Calculated properties

At the r2SCAN level, an O atom (bonded to 4 In; 3.57 Å from the defect) at an O vacancy (charge +2; the missing O was bonded to 4 In; nearest metals In at 2.3 Å, In at 2.4 Å, In at 2.4 Å, In at 2.8 Å and In at 3.4 Å) in a-In–Ga–Zn–O with cation ratio In:Ga:Zn = 10:1:1 (remark: such values missed their lab check; a learned potential made the glass) shows a ¹⁷O quadrupole coupling C_Q (eQV_zz/h) of 1.94 MHz and a quadrupolar asymmetry parameter ηQ of 0.75.
At the RPBE at r²SCAN's lattice level, a nearest-neighbor H_i–Mg_Hf pair in ordered Hf0.5Zr0.5O2 (Pc) (C1-symmetric defect in the -1 charge state, polar orthorhombic host with alternating hafnium and zirconium (001) planes) shows a H-O bond distance at the defect site of 0.976 Å and a H···A distance (A = nearest acceptor faced by the defect H, here O) of 2.101 Å.
At the r2SCAN level, Chevrel-phase AgMo6Se8 shows a lattice parameter a (hexagonal setting) of 9.812 Å and a c_hex of 11.340 Å.
At the PBE0-D3(BJ)//ωB97X-D3(BJ) level, the gas-phase dissociative electron attachment e⁻ + ZrPhCl3 → ZrCl3⁻ + Ph (remark: not checked against measurements; a ground state's spin is unsure) shows a thermodynamic energy threshold E_thr at 0 K of 2.07 eV.
At the rev-vdW-DF2 level, the breakup of surface-bound CCN into adsorbed CN and a C adatom on the ruthenium/silicon-terminated (110) face of RuSi with the CsCl crystal structure (remark: this method missed its lab check) shows an energy barrier for the surface reaction from the adsorbed initial state of 1.33 eV.
According to r2SCAN, intermetallic Li2PdGa (F-43m) (remark: not checked against measurements) has an AFS (sum of spin-up and spin-down) of 37.0 Å⁻², a ⟨vF⟩ of 9.74 ×10⁵ m/s and a g(EF), electronic density of states per atom at the Fermi level of 0.343 states/(eV atom).
According to HSE06 on r²SCAN geometries, the recoil ejection of SiH2 from the surface of Si0.5Ge0.5(100)-(2×1), with one H on each dimer atom, then modified (added HCl: 1.6 per nm²) (kick along the outward normal to the group SiH2 as a whole, which has 1 Si-Si and 1 Si-Ge bonds to the surface and whose Si lies 1.87 Å below the highest atom, 1.22 nm² cell at 0 K) (remark: not checked against measurements) has a ΔE for removal of neutral SiH2 to infinity (all atoms frozen) of 4.88 eV.
At the DD-PBE0 on HSE06 geometries level, a nearest-neighbor V_Si–Se_Si pair in diamond cubic silicon (charge 0, spin 1, about C3v symmetry, nucleus: Se with 3 Si at 2.43 Å, part of the defect, 3.71 Å from the atom with the most spin) (remark: the ground state is unsure) shows a site spin magnetisation (Voronoi-cell integration) of 0.019 electrons.
At the optB88-vdW//rev-vdW-DF2 level, CO adsorbed on Si-terminated IrSi(011) (axes b < a < c) (remark: the same calculation in rev-vdW-DF2 missed its lab check on binding energies) shows a G_ads (harmonic), 10 Pa, 200 °C of -0.24 eV, a G_ads (harmonic), 10 Pa, 300 °C of 0.00 eV and a G_ads (harmonic), 10 Pa, 400 °C of 0.24 eV.
At the r²SCAN+rVV10//rev-vdW-DF2 level, CH2CHCHC adsorbed on Al/Ir-terminated IrAl(110) (remark: the same calculation in rev-vdW-DF2 missed its lab check) shows a ΔEf [CH4(g)/H2(g) reference] of 4.55 eV.
At the r2SCAN level, Ti substituting for Ni at the Σ3 (111)[1-10] symmetric tilt grain boundary in NiAl with the CsCl structure (solute swapped for a Ni atom 2.6 Å from the plane of the boundary, one per 0.57 nm² of boundary area) (remark: not checked against measurements) shows a solute segregation energy, referenced to a substitutional site in bulk NiAl (negative values favour segregation) of -0.71 eV.
At the B2GP-PLYP-D3(BJ)//ωB97X-D3(BJ) level, the electron-impact fragmentation of GeH2(CO) gas into the cation GeH(CO)⁺ and the atomic anion H⁻ (remark: not checked against measurements) shows a thermodynamic energy threshold E_thr at 0 K of 9.82 eV.
According to r²SCAN-D4//ωB97X-D3(BJ), Br atom loss from gaseous RuBr(CO)3 to form Ru(CO)3 (remark: not checked against measurements) has a BDE(0 K) of 3.03 eV.
According to PBEsol, interstitial Be (Be_i) diffusion in beta-silicon nitride (path: the lowest for long-range travel along one line, charge +2) (remark: not checked against measurements) has a barrier height for migration of 0.27 eV.
According to rev-vdW-DF2, the reaction NiCp(NO)* → Ni(cyclo[CCHCHCHCH])(NO)* + H* on Ni(111) has a stretched C-H bond length in the TS geometry (bond breaking) of 1.61 Å, a magnitude of the imaginary frequency at the transition state in the rigid-slab approximation of 939 cm⁻¹, a q_ads(TS), net Bader charge of -0.70 e and a ZPE correction to Ea,fwd of -0.20 eV.
At the detailed balance with unit sticking on r²SCAN+rVV10//rev-vdW-DF2 level, Al(acac)(CH3)2 adsorbed on Mo(110) (acac: acetylacetonate) (remark: the same calculation in rev-vdW-DF2 missed its lab check on binding energies; some starts fell apart, so it may be short-lived) shows a log10 of the desorption rate constant in s⁻¹ at 200 °C of -16.3, a log10 of the desorption rate constant in s⁻¹ at 300 °C of -9.9 and a log10 of the desorption rate constant in s⁻¹ at 400 °C of -5.4.
At the scalar-relativistic LDA level, the scandium–rubidium neutral-atom pair in isolation (lowest-energy state found, with respect to the isolated atoms) (remark: not checked against measurements) shows an E_int at R = 1.2 Å of 61.31 eV, an E_int at R = 1.3 Å of 42.21 eV, an E_int at R = 1.4 Å of 29.12 eV, an E_int at R = 1.5 Å of 20.04 eV, an E_int at R = 1.6 Å of 13.71 eV and an E_int at R = 1.8 Å of 6.293 eV.
At the ωB97M-V/C-PCM//B3LYP-D4 level, the aqueous cleavage of the Si-O bond of Si(OSiH3)2(SiH3)-OSiH3 (a cluster model of silicon's native oxide) by acid hydrolysis with H3O⁺ (3 further explicit waters, etchant at 1 mol/L, associative path) (remark: this method missed its lab check; probably too high, as the hydronium must stay beside the bond) shows a Gibbs free energy of the reactant complex relative to the separated reactants at 25 °C of 50.2 kJ/mol, a ΔG(separated reactants → intermediate adduct) at 25 °C of 94.5 kJ/mol, a relative Gibbs energy of TS2 (Si-O cleavage and H transfer, 25 °C, separated reactants = 0) of 97.2 kJ/mol and a ΔG of the product complex vs. separated reactants (25 °C) of 67.7 kJ/mol.
According to RPBE//rev-vdW-DF2, the CH3O overlayer on tetragonal MoSi2(110) (mixed Mo/Si termination) (surface cell area 1.25 nm²) (remark: not checked against measurements) has an integral formation energy per adsorbate at 0.8 nm⁻² coverage, vs. CH4(g), H2O(g) and H2(g) of 0.97 eV, an integral formation energy per adsorbate at 2.4 nm⁻² coverage, vs. CH4(g), H2O(g) and H2(g) of 1.00 eV, an integral formation energy per adsorbate at 4.0 nm⁻² coverage, vs. CH4(g), H2O(g) and H2(g) of 1.08 eV, an integral formation energy per adsorbate at 5.6 nm⁻² coverage, vs. CH4(g), H2O(g) and H2(g) of 1.14 eV, an integral formation energy per adsorbate at 6.4 nm⁻² coverage, vs. CH4(g), H2O(g) and H2(g) of 1.20 eV and an integral formation energy per adsorbate at 7.2 nm⁻² coverage, vs. CH4(g), H2O(g) and H2(g) of 1.26 eV.
According to r²SCAN+rVV10, layered hexagonal (held flat) GaN with Nd on 8.33% of the cation sites (stress-free, one quasi-random Ga44Nd4N48 cell) has a cell volume normalised by the number of cation sites of 23.53 Å3 and a c/a ratio of 1.416.
According to transition-state theory on r²SCAN+rVV10, the reaction RuO4 → RuO3* + O* at a full inhibitor layer of 2,2,6,6-tetramethyl-3,5-heptanedione (enol) (bound by Hthd → C11H19O2* + ½ H2; 1.9 per nm²) on clean (0001) surface of ruthenium (lateral cell area 1.57 nm², under 10 Pa of gas) (remark: not checked against measurements; from a constrained structure, not a true saddle; the adsorbed precursor is ionized, so this holds only at about one per cell; the inhibitors move aside, over an unknown barrier; the top may be a constrained point on the way into the layer; with estimated vibrations) has an Arrhenius activation energy referenced to the adsorbed state at 250 °C of 0.14 eV, a log10 of the pre-exponential factor for the reaction from the adsorbed state in s⁻¹ at 250 °C of 12.1 and a base-10 logarithm of the unimolecular rate constant from the adsorbed state in s⁻¹ at 250 °C of 10.7.
At the r2SCAN level, Cu on the Si site at the Σ11 (113)[1-10] symmetric tilt grain boundary in fluorite CoSi2 (solute swapped for a Si atom 1.6 Å from the plane of the boundary, one per 0.94 nm² of boundary area) (remark: not checked against measurements) shows a solute segregation energy, referenced to a substitutional site in bulk CoSi2 (negative values favour segregation) of -1.01 eV.
At the r²SCAN molecular dynamics level, one impact of a neutral 14.3 eV Xe atom on bare Pt(111) (incident at 45° from the normal, on a line that passes 1.08 Å from Pt at the top and 1.87 Å from Pt at the top, slab at 0 K, depths below the host's highest atom, negative above it) (remark: one trajectory, not a mean) shows a potential energy change at 90.7 fs of 6.01 eV, a potential energy change at 94.8 fs of 6.10 eV, a potential energy change at 133.6 fs of 3.90 eV, a potential energy change at 173.5 fs of 3.82 eV, a potential energy change at 232.6 fs of 4.15 eV and a potential energy change at 272.2 fs of 3.69 eV.
At the r2SCAN level, the point defect Ar_i in rhombohedral barium titanate shows a net atomic charge of Ar from Bader analysis, defect charge state +4 of -0.01 e.